Computed values

orthorhombic PdNbSi in Pnma, No. 62 by HISS → average DOS within approximately ±0.4 eV of the Fermi level 0.395 states/eV per atom
cubic CSe2 in Pa-3, No. 205 by rVV10 → Hill shear modulus 3.67 GPa, polycrystalline Young's modulus (Hill) 9.78 GPa, total-energy difference E − E_Pbcn -3.13 meV atom⁻¹, Poisson's ratio (Voigt–Reuss–Hill average) 0.332
chalcopyrite SnCdP2, +2% biaxial strain parallel to (100) by B3PW91 → computed electronic band gap 1.33 eV [lab value: unstrained SnCdP2 (chalcopyrite, I-42d): band gap = 1.17 eV]
cubic ReCuPb2O6 in Fm-3m, No. 225 by DFT-r2SCAN → total magnetic moment per atom 0.07 μB per atom